Simulation summary

Task: estimate the hybrid DFT (HSE06) result for interstitial ruthenium in α-GaN (charge +1, spin 1/2, about Cs symmetry, nucleus: Ga with 4 N at 1.90 to 1.94 Å, 4.2 Å from the atom with the most spin) (remark: this charge is never the stable one; the isotropic part lacks core polarization).
Answer: ⁶⁹Ga isotropic hyperfine coupling 209 MHz and anisotropic part (A∥ − a<sub>iso</sub>)/2 of the ⁶⁹Ga hyperfine interaction 10.9 MHz

Task: estimate the harmonic transition-state theory on rev-vdW-DF2 result for the surface reaction HN(CH<sub>3</sub>)<sub>2</sub>_ads → N(CH<sub>3</sub>)<sub>2</sub>_ads + H_ads on tetragonal MoSi<sub>2</sub>(110) terminated by both Mo and Si atoms (remark: this method missed its lab check on barriers).
Answer: log10 of the forward rate constant in s⁻¹ at 200 °C 1.7, log10 of the forward rate constant in s⁻¹ at 300 °C 3.8, log10 of the forward rate constant in s⁻¹ at 400 °C 5.3, log₁₀(k_−1/s⁻¹), reverse step, per site with θ = 1 for each reacting adsorbate, T = 300 °C 3.5 and log10 of the reactive sticking probability at 300 °C -2.0

Q: What does rev-vdW-DF2 give for an ordered monolayer of the phosphonic acid C6H2F5O3P (R-PO(OH)2 → RPO3H* + ½ H2, R = pentafluorophenyl) on unmodified aluminum (111) (4.15 molecules/nm², 2 per cell) (remark: this kind of calculation missed its lab check; such tilts were far too large)?
A: The average tail tilt angle from the surface normal is 19 degrees.

Q: What does rev-vdW-DF2 give for an ordered monolayer of the sulfonic acid C10H5F17O3S (R-SO3H → RSO3* + H*, R = 1H,1H,2H,2H-perfluorodecyl, H* on a surface anion) on bare α-Al2O3(1-102) (remark: this kind of calculation missed its lab check)?
A: The energetically most favorable coverage on a per-molecule basis (out of 2.05, 2.74 and 3.08) is 2.05 molecules/nm².

Q: What does harmonic transition-state theory on r²SCAN+rVV10//rev-vdW-DF2 give for Ta(CH<sub>3</sub>)<sub>3</sub>Cl<sub>2</sub>* → Ta(CH<sub>3</sub>)<sub>3</sub>Cl* + Cl* on the Al-terminated Al<sub>3</sub>Ta(110) surface with 5.0 C<sub>2</sub>H<sub>5</sub>/nm² preadsorbed (A = 1.4 nm²) (remark: the same calculation in rev-vdW-DF2 missed its lab check on clean surfaces' barriers; the barrier may be too high, as the path starts above the reactants' lowest state; the layer rearranges into a higher form than its reference, and a lower one may exist; may be too fast, as any rise to the separated fragments isn't counted)?
A: The log10 of the forward rate constant in s⁻¹ at 200 °C is 2.6, the log10 of the forward rate constant in s⁻¹ at 300 °C is 4.6, the log10 of the forward rate constant in s⁻¹ at 400 °C is 5.9 and the decadic logarithm of the reactive sticking coefficient at 300 °C in the absence of blocking by the layer is -8.9.

Task: estimate the PBEsol on HSE06 geometries result for a complex of zirconium on the hafnium site and titanium on the hafnium site in ferroelectric orthorhombic HfO<sub>2</sub> (charge -1, spin 1/2, about C1 symmetry, nucleus: Ti with 7 O at 2.03 to 2.39 Å, part of the defect and with the most spin) (remark: not checked against measurements; the electron may be partly the host's own).
Answer: quadrupole coupling constant eQV_zz/h for titanium-47 50.8 MHz

Task: estimate the r²SCAN ΔSCF on r²SCAN+rVV10 geometries result for a C atom (bonded to 3 F, and to O of the surface) of intact adsorbed CF3 on Ir(111) with a quarter monolayer of O adsorbed at fcc hollows in a (2×2) pattern (coverage = 0.98/nm2) (remark: its lab check passed, but had no case like this; a bond of the surface opens).
Answer: C 1s binding energy (referenced to the Fermi level, calibrated to one measured line) 291.40 eV

Task: estimate the transition-state theory with Eckart tunneling on PW6B95-D3(BJ)//ωB97X-D3(BJ) result for the reaction of Ni(dmap)2 with CH<sub>3</sub> in the gas phase to form Ni(CH<sub>3</sub>N(CH<sub>3</sub>)CH<sub>2</sub>CH(CH<sub>2</sub>)O)(dmap) + CH<sub>4</sub> (dmap: 1-dimethylamino-2-propoxide) (remark: not checked against measurements).
Answer: log10 of the bimolecular rate constant in cm³/(molecule·s) at 100 °C (high-pressure limit) -18.4, log10 of the bimolecular rate constant in cm³/(molecule·s) at 200 °C (high-pressure limit) -17.5, log10 of the bimolecular rate constant in cm³/(molecule·s) at 300 °C (high-pressure limit) -16.8 and log10 of the bimolecular rate constant in cm³/(molecule·s) at 400 °C (high-pressure limit) -16.2